{"formula": "Zn3Ti2Hf", "sg": "P-3m1, trigonal", "xc": "DFT (r2SCAN)", "interband contribution to ε_2 at 3 eV": 15, "interband contribution to ε_2 at 5 eV": 7.7}
{"formula": "Sc5Ni4In", "sg": "P4/mmm", "xc": "DFT (r2SCAN)", "interband contribution to ε_2 at 0.5 eV": 49, "interband contribution to ε_2 at 0.75 eV": 22, "interband contribution to ε_2 at 1 eV": 16, "interband contribution to ε_2 at 1.25 eV": 12, "interband contribution to ε_2 at 1.5 eV": 8.3, "interband contribution to ε_2 at 2 eV": 8.2}
{"formula": "In5Zr6Hf", "sg": "P2/m, monoclinic", "xc": "DFT (r2SCAN)", "interband contribution to ε_2 at 3 eV": 15, "interband contribution to ε_2 at 5 eV": 9.7}
{"formula": "Zr2PtZn", "sg": "Amm2", "xc": "DFT (r2SCAN)", "interband contribution to ε_2 at 0.5 eV": 48, "interband contribution to ε_2 at 0.75 eV": 57, "interband contribution to ε_2 at 1 eV": 37, "interband contribution to ε_2 at 1.25 eV": 32, "interband contribution to ε_2 at 1.5 eV": 28, "interband contribution to ε_2 at 2 eV": 21}
{"formula": "CuNi5Ge2", "sg": "Pbam, orthorhombic", "xc": "DFT (r2SCAN)", "interband contribution to ε_2 at 3 eV": 9.9, "interband contribution to ε_2 at 5 eV": 10}
{"formula": "PtY2N2", "sg": "I4/mmm, tetragonal", "xc": "DFT (r2SCAN)", "interband contribution to ε_2 at 3 eV": 4.3, "interband contribution to ε_2 at 5 eV": 7.1}
{"formula": "InIrRuZr", "sg": "F-43m, cubic", "xc": "DFT (r2SCAN)", "interband contribution to ε_2 at 3 eV": 23, "interband contribution to ε_2 at 5 eV": 12}
{"formula": "Sn2MgCaBa", "sg": "I-4m2, tetragonal", "xc": "DFT (r2SCAN)", "interband contribution to ε_2 at 3 eV": 17, "interband contribution to ε_2 at 5 eV": 5.0}
{"formula": "Pd2Cu3", "sg": "P4/mmm", "xc": "DFT (r2SCAN)", "interband contribution to ε_2 at 3 eV": 9.3, "interband contribution to ε_2 at 5 eV": 5.6}
{"formula": "MnNbB4", "sg": "P6/mmm, hexagonal", "xc": "DFT (r2SCAN)", "interband contribution to ε_2 at 3 eV": 13, "interband contribution to ε_2 at 5 eV": 9.2}
{"formula": "NbZr2Y3N6", "sg": "C2/m, monoclinic", "xc": "DFT (r2SCAN)", "interband contribution to ε_2 at 0.5 eV": 31, "interband contribution to ε_2 at 0.75 eV": 35, "interband contribution to ε_2 at 1 eV": 36, "interband contribution to ε_2 at 1.25 eV": 19, "interband contribution to ε_2 at 1.5 eV": 10, "interband contribution to ε_2 at 2 eV": 3.3}
{"formula": "CoFeScP2", "sg": "I-4m2, tetragonal", "xc": "DFT (r2SCAN)", "interband contribution to ε_2 at 0.5 eV": 36, "interband contribution to ε_2 at 0.75 eV": 36, "interband contribution to ε_2 at 1 eV": 35, "interband contribution to ε_2 at 1.25 eV": 26, "interband contribution to ε_2 at 1.5 eV": 19, "interband contribution to ε_2 at 2 eV": 16}
{"formula": "MgAg2In", "sg": "Fm-3m", "xc": "DFT (r2SCAN)", "interband contribution to ε_2 at 3 eV": 11, "interband contribution to ε_2 at 5 eV": 1.7}
{"formula": "Au4SrGe3", "sg": "P4/mmm, tetragonal", "xc": "DFT (r2SCAN)", "interband contribution to ε_2 at 0.5 eV": 49, "interband contribution to ε_2 at 0.75 eV": 31, "interband contribution to ε_2 at 1 eV": 23, "interband contribution to ε_2 at 1.25 eV": 22, "interband contribution to ε_2 at 1.5 eV": 20, "interband contribution to ε_2 at 2 eV": 16}
{"formula": "NbWFe4", "sg": "F-43m", "xc": "DFT (r2SCAN)", "interband contribution to ε_2 at 3 eV": 19, "interband contribution to ε_2 at 5 eV": 12}
{"formula": "Cs4NaU3O12", "sg": "Im-3m", "xc": "DFT (r2SCAN)", "interband contribution to ε_2 at 0.5 eV": 6.6, "interband contribution to ε_2 at 0.75 eV": 1.3, "interband contribution to ε_2 at 1 eV": 0.78, "interband contribution to ε_2 at 1.25 eV": 0.40, "interband contribution to ε_2 at 1.5 eV": 0.19, "interband contribution to ε_2 at 2 eV": 0.06}
{"formula": "Au8CuMg2", "sg": "Immm, orthorhombic", "xc": "DFT (r2SCAN)", "interband contribution to ε_2 at 0.5 eV": 135, "interband contribution to ε_2 at 0.75 eV": 71, "interband contribution to ε_2 at 1 eV": 37, "interband contribution to ε_2 at 1.25 eV": 22, "interband contribution to ε_2 at 1.5 eV": 20, "interband contribution to ε_2 at 2 eV": 8.6}
{"formula": "La4CoSnSb", "sg": "Cmcm", "xc": "DFT (r2SCAN)", "interband contribution to ε_2 at 0.5 eV": 40, "interband contribution to ε_2 at 0.75 eV": 23, "interband contribution to ε_2 at 1 eV": 19, "interband contribution to ε_2 at 1.25 eV": 18, "interband contribution to ε_2 at 1.5 eV": 20, "interband contribution to ε_2 at 2 eV": 15}
{"formula": "Al5Zr2Si", "sg": "Pbam, orthorhombic", "xc": "DFT (r2SCAN)", "interband contribution to ε_2 at 3 eV": 16, "interband contribution to ε_2 at 5 eV": 13}
{"formula": "HgTh3C", "sg": "Pm-3m, cubic", "xc": "DFT (r2SCAN)", "interband contribution to ε_2 at 3 eV": 9.2, "interband contribution to ε_2 at 5 eV": 6.9}
{"formula": "Ga4Cu2Mg3", "sg": "C2/m, monoclinic", "xc": "DFT (r2SCAN)", "interband contribution to ε_2 at 0.5 eV": 78, "interband contribution to ε_2 at 0.75 eV": 64, "interband contribution to ε_2 at 1 eV": 50, "interband contribution to ε_2 at 1.25 eV": 30, "interband contribution to ε_2 at 1.5 eV": 22, "interband contribution to ε_2 at 2 eV": 24}
{"formula": "YNi5B2", "sg": "Immm", "xc": "DFT (r2SCAN)", "interband contribution to ε_2 at 3 eV": 12, "interband contribution to ε_2 at 5 eV": 5.3}
{"formula": "NiHf4Ge4", "sg": "C2/m, monoclinic", "xc": "DFT (r2SCAN)", "interband contribution to ε_2 at 0.5 eV": 41, "interband contribution to ε_2 at 0.75 eV": 37, "interband contribution to ε_2 at 1 eV": 26, "interband contribution to ε_2 at 1.25 eV": 23, "interband contribution to ε_2 at 1.5 eV": 24, "interband contribution to ε_2 at 2 eV": 19}
{"formula": "Au2La4N", "sg": "I4/mmm, tetragonal", "xc": "DFT (r2SCAN)", "interband contribution to ε_2 at 3 eV": 5.9, "interband contribution to ε_2 at 5 eV": 8.2}
{"formula": "Cu2ZrGa", "sg": "Fm-3m", "xc": "DFT (r2SCAN)", "interband contribution to ε_2 at 0.5 eV": 0.18, "interband contribution to ε_2 at 0.75 eV": 2.2, "interband contribution to ε_2 at 1 eV": 6.8, "interband contribution to ε_2 at 1.25 eV": 11, "interband contribution to ε_2 at 1.5 eV": 13, "interband contribution to ε_2 at 2 eV": 18}
{"formula": "Bi2Ga2Cs", "sg": "I4/mmm, tetragonal", "xc": "r2SCAN+rVV10", "interband contribution to ε_2 at 3 eV": 9.6, "interband contribution to ε_2 at 5 eV": 8.6}
{"formula": "NiMgY", "sg": "Pmma, orthorhombic", "xc": "DFT (r2SCAN)", "interband contribution to ε_2 at 3 eV": 10, "interband contribution to ε_2 at 5 eV": 3.9}
{"formula": "Ga3CuIr", "sg": "C2/m, monoclinic", "xc": "DFT (r2SCAN)", "interband contribution to ε_2 at 0.5 eV": 44, "interband contribution to ε_2 at 0.75 eV": 33, "interband contribution to ε_2 at 1 eV": 27, "interband contribution to ε_2 at 1.25 eV": 23, "interband contribution to ε_2 at 1.5 eV": 18, "interband contribution to ε_2 at 2 eV": 18}
{"formula": "Ir3Te4S2", "sg": "C2/m, monoclinic", "xc": "DFT (r2SCAN)", "interband contribution to ε_2 at 0.5 eV": 0.28, "interband contribution to ε_2 at 0.75 eV": 11, "interband contribution to ε_2 at 1 eV": 20, "interband contribution to ε_2 at 1.25 eV": 15, "interband contribution to ε_2 at 1.5 eV": 13, "interband contribution to ε_2 at 2 eV": 15}
{"formula": "Au5CuSi", "sg": "P4/mmm, tetragonal", "xc": "DFT (r2SCAN)", "interband contribution to ε_2 at 0.5 eV": 84, "interband contribution to ε_2 at 0.75 eV": 37, "interband contribution to ε_2 at 1 eV": 23, "interband contribution to ε_2 at 1.25 eV": 20, "interband contribution to ε_2 at 1.5 eV": 13, "interband contribution to ε_2 at 2 eV": 8.0}
{"formula": "Al6AuBa", "sg": "P4/mmm, tetragonal", "xc": "DFT (r2SCAN)", "interband contribution to ε_2 at 0.5 eV": 43, "interband contribution to ε_2 at 0.75 eV": 36, "interband contribution to ε_2 at 1 eV": 32, "interband contribution to ε_2 at 1.25 eV": 26, "interband contribution to ε_2 at 1.5 eV": 19, "interband contribution to ε_2 at 2 eV": 22}
{"formula": "Ga4Pd3RhSr2", "sg": "P-4m2, tetragonal", "xc": "DFT (r2SCAN)", "interband contribution to ε_2 at 3 eV": 6.1, "interband contribution to ε_2 at 5 eV": 4.5}